Calculated properties

Crystal & Space group & Theory & Remark & Mean electron mass [m_e] \\
\hline
SrSc₂TiO₆ & #164 & PBEsol & - & 2.10 \\
SnGeSTe & #31 & r2SCAN+rVV10 & doubtful: two programs disagree under rVV10 & 0.43 \\
Hg₂SnGeP₄ & #82 & LAK & - & 0.05 \\
InAl₂GaSb₄ & #82 & PBEsol+D3 & - & 0.04 \\